Calculated properties

Compound	Symmetry	Method	Result
ordered WSe₁.₂₅Te₀.₇₅	#8	PET-OMAD-S+D3(BJ) (machine-learned potential)	G_VRH 46.23 GPa; Hill Young's modulus E_H 113.6 GPa
SiGe7	P-43m	PET-OMAD-S (machine-learned potential)	G_VRH 40.78 GPa; Hill Young's modulus E_H 101.8 GPa; elastic modulus C11 106.4 GPa; elastic modulus C12 47.49 GPa; elastic modulus C44 50.69 GPa